DFT results

Sn_Ni in a-Ni55W45, mean of the per-site values by r2SCAN (remark: not checked against measurements; a learned potential made the glass; some hops end in hardly any well; only 1 site gave a value; sites were chosen for an easy hop of the host's atom) -> migration energy for exchange with a neighbouring Ni vacancy 1.46 eV